Computed values

PbTi<sub>2</sub>O<sub>5</sub> (#59) (at 4.5 gigapascals) was studied in r2SCAN, where its average volume per atom equals 11.8 Å³ per atom. Within r2SCAN, ordered AlP<sub>0.75</sub>As<sub>0.25</sub> (#160) (at 6 gigapascals) is found to have an average volume per atom of 19.8 Å³ per atom.